Simulation summary

formula; functional; remark; result; experiment
R-3m Y2C(10-14) on Pmc21 AlInN2(110) [wurtzite (10-10)]; r²SCAN+rVV10 with HSE06 band edges; this method failed a lab check: a barrier's change between two metals on one substrate; "φBn -0.00770 eV; φBp 2.52 eV"; -
cubic Ag(110)/orthorhombic LaInO₃(100); r²SCAN+rVV10 with HSE06 band edges; this method failed a lab check: a barrier's change between two metals on one substrate; "φBn 1.64 eV; φBp 2.71 eV"; -
cubic Au(110)/orthorhombic Ba₂ZnBi₂(010), coincidence cell 2; r²SCAN+rVV10 with HSE06 band edges; this method failed a lab check: a barrier's change between two metals on one substrate; "φBn 0.208 eV; φBp -0.176 eV"; -
P-6m2 WC(10-11) on Cc Cu2SiSe3(010); r²SCAN+rVV10 with HSE06 band edges; this method failed a lab check: a barrier's change between two metals on one substrate; "φBn 0.802 eV; φBp 0.611 eV"; -
Ti₅Ge₃ on top of CdTe(001); r²SCAN with HSE06 band edges; "this method failed a lab check: a barrier's change between two contacts on one III–V crystal; this method failed a lab check: a barrier's change between two nitrides or other such compounds on Si or Ge"; "φBn 0.431 eV; φBp 0.812 eV"; -
hexagonal Zr(0001)/cubic C(111); r²SCAN+rVV10 with HSE06 band edges; this method failed a lab check: a barrier's change between two metals on one substrate; "φBn 4.08 eV; φBp 1.23 eV"; Zr on C (diamond): Schottky barrier for holes 0.9 eV (single crystal, (100) face, p-type, oxygen-terminated surface, 2 A Zr, UPS)
Fm-3m Al(100) on R-3m NaRhO2(10-14); r²SCAN+rVV10 with HSE06 band edges; this method failed a lab check: a barrier's change between two metals on one substrate; "φBn 1.27 eV; φBp 1.98 eV"; -
cubic NiAl(110)/rhombohedral Ba₃As₂O₈(011̄2); r²SCAN+rVV10 with HSE06 band edges; this method failed a lab check: a barrier's change between two metals on one substrate; "φBn 1.46 eV; φBp 4.81 eV"; -
Fm-3m Au(100) on Pnma CaSc2O4(001); r²SCAN+rVV10 with HSE06 band edges; this method failed a lab check: a barrier's change between two metals on one substrate; "φBn 2.43 eV; φBp 2.76 eV"; -
Ga on AlGaSb2(110); r²SCAN with HSE06 band edges; "this method failed a lab check: a barrier's change between two contacts on one III–V crystal; this method failed a lab check: a barrier's change between two nitrides or other such compounds on Si or Ge"; "φBn 0.603 eV; φBp 0.245 eV"; -
amorphous Ga2Zr2O7 on 4H-SiC; r²SCAN with hybrid band edges; "a learned potential made the glass; this method failed a lab check: barrier for electrons"; conduction band offset (CBO, Ga₂Zr₂O₇ minus 4H-SiC) 0.231 eV; -
Fdd2 Y3Ge5(011) on I-42d CdSnP2(100); r²SCAN+rVV10 with HSE06 band edges; this method failed a lab check: a barrier's change between two metals on one substrate; "φBn 0.226 eV; φBp 0.973 eV"; -
Fd-3m LuIr2(111) on P63mc CdSe(0001)B, fit 2; r²SCAN+rVV10 with HSE06 band edges; this method failed a lab check: a barrier's change between two metals on one substrate; "φBn -0.147 eV; φBp 1.60 eV"; -
tetragonal Nb₅Si₃(110)/tetragonal ZrO₂(100), coincidence cell 2; r²SCAN+rVV10 with HSE06 band edges; this method failed a lab check: a barrier's change between two metals on one substrate; "φBn 1.46 eV; φBp 4.23 eV"; -
hexagonal PtSb(101̄0)/cubic MgTe₂(110); r²SCAN+rVV10 with HSE06 band edges; this method failed a lab check: a barrier's change between two metals on one substrate; "φBn 0.983 eV; φBp 0.759 eV"; -
tetragonal YSi₂(001)/cubic CdTe(110); r²SCAN+rVV10 with HSE06 band edges; this method failed a lab check: a barrier's change between two metals on one substrate; "φBn 0.419 eV; φBp 0.872 eV"; -
tetragonal Mo₂N(001)/hexagonal GaS(0001); r²SCAN+rVV10 with HSE06 band edges; this method failed a lab check: a barrier's change between two metals on one substrate; "φBn 0.372 eV; φBp 1.91 eV"; -
orthorhombic YSi(010)/cubic BN(110); r²SCAN+rVV10 with HSE06 band edges; this method failed a lab check: a barrier's change between two metals on one substrate; "φBn 2.18 eV; φBp 3.62 eV"; -
Fd-3m Ti2C(111) on P-6m2 InSe(0001); r²SCAN+rVV10 with HSE06 band edges; this method failed a lab check: a barrier's change between two metals on one substrate; "φBn 0.704 eV; φBp 0.397 eV"; -
RuAl(110)/1L-MoSi₂N₄; r²SCAN+rVV10 with HSE06 band edges; this method failed a lab check: a barrier's change between two contacts, against spectra; "φBn 0.624 eV; φBp 1.75 eV"; -
a-Nd₀.₈Sc₀.₂O₁.₀₉N₀.₂₇/GaN interface; r²SCAN with hybrid band edges; "a learned potential made the glass; this method failed a lab check: barrier for electrons; 4f levels left out"; conduction band offset (CBO, Nd₀.₈Sc₀.₂O₁.₀₉N₀.₂₇ minus GaN) 0.725 eV; -
cubic Ta(110)/rhombohedral CaSnO₃(101̄4); r²SCAN+rVV10 with HSE06 band edges; this method failed a lab check: a barrier's change between two metals on one substrate; "φBn 0.819 eV; φBp 3.98 eV"; -
cubic ScPt₃(111)/hexagonal LiO(0001); r²SCAN+rVV10 with HSE06 band edges; this method failed a lab check: a barrier's change between two metals on one substrate; "φBn 3.23 eV; φBp 1.13 eV"; -
cubic TmTl(110)/cubic In₂O₃(110); r²SCAN+rVV10 with HSE06 band edges; "this method failed a lab check: a barrier's change between two metals on one substrate; 4f levels left out"; "φBn -0.500 eV; φBp 3.10 eV"; -
In(101) on LaScO3(100) (orthorhombic perovskite structure); r²SCAN+rVV10 with HSE06 band edges; -; φBn 2.12 eV; -
hexagonal YbSi₂(101̄1)/orthorhombic BaTiO₃(010); r²SCAN+rVV10 with HSE06 band edges; this method failed a lab check: a barrier's change between two metals on one substrate; "φBn 0.161 eV; φBp 3.35 eV"; -
cubic TmAu(110)/rhombohedral ScBO₃(101̄1); r²SCAN+rVV10 with HSE06 band edges; "this method failed a lab check: a barrier's change between two metals on one substrate; 4f levels left out"; "φBn 1.11 eV; φBp 5.21 eV"; -
hexagonal AlTi₄N₃(0001)/cubic ZnSe(111)A; r²SCAN+rVV10 with HSE06 band edges; this method failed a lab check: a barrier's change between two metals on one substrate; "φBn 0.317 eV; φBp 2.03 eV"; -
cubic TmIn₃(100)/cubic LiAlGe(110); r²SCAN+rVV10 with HSE06 band edges; "this method failed a lab check: a barrier's change between two metals on one substrate; 4f levels left out"; "φBn 0.125 eV; φBp 0.200 eV"; -
Pm-3n V3Ge(100) on I-43d Bi4Si3O12(100); r²SCAN+rVV10 with HSE06 band edges; this method failed a lab check: a barrier's change between two metals on one substrate; "φBn 2.44 eV; φBp 2.39 eV"; -
Pb on top of BeTe(110); r²SCAN with HSE06 band edges; "this method failed a lab check: a barrier's change between two contacts on one III–V crystal; this method failed a lab check: a barrier's change between two nitrides or other such compounds on Si or Ge"; "φBn 1.74 eV; φBp 0.667 eV"; -
cubic Ag(110)/trigonal SrZn₂P₂(0001), coincidence cell 3; r²SCAN+rVV10 with HSE06 band edges; this method failed a lab check: a barrier's change between two metals on one substrate; "φBn 0.604 eV; φBp 0.842 eV"; -